{"formula": "single-layer MoS2/a-Ti0.6Al0.4O1.31N0.33 interface", "xc": "r2SCAN", "remark": "a learned potential made the glass; this method failed its lab check", "insulator density [g/cm3]": 3.431, "high-frequency dielectric constant of the insulator": 4.802}